ordered AlAs0.5Sb0.5 in R3m by DFT-PBE → formation energy -0.29 eV/atom
ordered AlTe0.375Se0.375S0.25 in P3m1 by PBE+D3(BJ) → formation energy -0.53 eV/atom
LaPtCdCu in F-43m by SevenNet-l3i5 (machine-learned potential) → formation energy -0.53 eV/atom
ordered LiTa0.5Nb0.5O3 in R-3 by DFT-PBE (remark: doubtful: it includes the strain energy of another functional's geometry) → formation energy -2.61 eV/atom